Formula, Symmetry, Functional, Remark, Energy relative to the composition-weighted average of Cd2SnO4 and Mg2SnO4 in their Pbam forms [meV/atom]
Cd3MgO8Sn2, No. 6, DFT (LDA), doubtful: it includes the strain energy of another functional's geometry, 13.89